Calculated properties

[DFT (r2SCAN)] monoclinic Ge4Hf3La4Zr (C2/m): density of electronic states g(E) within roughly 0.4 eV on either side of the Fermi level = 1.156 states/eV per atom, maximum zone-centre phonon frequency ω_max of the modelled cell = 193.6 cm^-1, enthalpy of mixing ΔH_mix from the I4/mmm end members LaZrGe and LaHfGe = 0.555 meV/atom
[TM] PtPdS4 (P21/c), on the lattice of PtPdSe4: density of electronic states g(E) within roughly 0.4 eV on either side of the Fermi level = 0.148 states/eV per atom